With r2SCAN+rVV10//rev-vdW-DF2, we obtain for MoO adsorbed on (112)-oriented, Si-terminated tetragonal MoSi2 after prior adsorption of 12.1 O atoms/nm² (1.24 nm² of surface per periodic cell) (remark: the same calculation in rev-vdW-DF2 missed its lab check on clean surfaces; the surface itself rearranges; the layer rearranges into a higher form than its reference, and a lower one may exist; an adsorbed atom has sunk below the surface; the layer has a lower arrangement that the search missed; may include a further rebuilding of the surface) a formation energy referenced to solid Mo and gas-phase H2O and H2 of 0.30 eV and a change in adsorption energy relative to the clean surface (positive = weaker binding) of 1.04 eV.

With HSE06 ΔSCF, we obtain for an O atom (bonded to 1 H at 0.97 Å and 1 Si at 1.65 Å with an angle of 112°; bonded to the added H; 3.1 Å into the amorphous SiO2 from the interface at the Si face (0001) of 4H-SiC) at interstitial H (charge +1; 3.8 Å into the amorphous SiO2 from the interface at the Si face (0001) of 4H-SiC) in a stack of SiO2 on polar 4H-SiC surfaces (remark: atoms' shifts narrowly missed their lab check; one small model of the interface; a bond of the stack has broken) a XPS binding-energy shift of O 1s from the same atom's defect-free value of 1.98 eV.

Calculations on vacancy-mediated migration of Cu in Mo2N (space group I41/amd, No. 141) (substitutional on the Mo site, paired with V_Mo) with r2SCAN yield a Bader charge on Cu at the saddle point of 0.17 e, a m_Cu at the TS of 0.03 μB, a V_rel (saddle point) of 0.0 Å³, a closest Cu-N contact in the saddle-point configuration of 2.09 angstrom and a closest Cu-Mo contact in the saddle-point configuration of 2.59 angstrom.

Calculations on nitrogen substituting for oxygen in amorphous indium gallium zinc oxide (In:Ga:Zn = 1:3:2) (O site with Ga–O = 1.87 Å and In–O = 2.07, 2.07 Å before defect formation) with HSE06 (remark: a learned potential made the glass; not checked against measurements, and a related check on crystals missed; a single hole may be bound too weakly; one site in one model) yield a (1+/0) defect level below the bottom of the conduction band of 1.94 eV, a (0/1-) defect level below the bottom of the conduction band of 0.62 eV, a (1+/0) defect level above the top of the valence band of 0.90 eV and a (0/1-) defect level above the top of the valence band of 2.21 eV.

With LAK, we obtain for AuMg3 (space group P63cm, No. 185) (after r2SCAN structural relaxation) an average Fermi velocity of 9.85 ×10⁵ m/s.

Calculations on the reaction MoCl2Br(g) → MoClBr(g) + Cl(g) with r2SCAN-D4//ωB97X-D3(BJ) (remark: not checked against measurements) yield a bond strength (BDE, 0 K) of 4.03 eV.

Calculations on a neutral Ca atom interacting with a neutral Cr atom in vacuum (positive sign corresponds to δ+ on Cr, lowest electronic state obtained) with scalar-relativistic r2SCAN yield a dipole moment at a separation of 1.8 Å of -3.82 D, a dipole moment at a separation of 2 Å of -2.92 D, a dipole moment at a separation of 2.2 Å of -0.13 D, a dipole moment at a separation of 2.4 Å of -0.08 D and a dipole moment at a separation of 2.6 Å of -0.10 D.

With HSE06, we obtain for N on O's site in amorphous InGaZnO4 of low density (5.24 g/cm³) (at an O site originally bonded to Ga at 1.84 Å, Ga at 1.84 Å, Zn at 2.04 Å) (remark: a learned potential made the glass; not checked against measurements, and a related check on crystals missed; one site in one model) a (1+/1-) defect level above the top of the valence band of 1.71 eV.